Q: What does r²SCAN give for diffusion of H on interstitial sites along the (111) twin boundary in NiSi of MnP type (remark: not checked against measurements)?
A: The segregation energy referenced to the identical defect in bulk NiSi (negative values favor segregation) is -0.81 eV.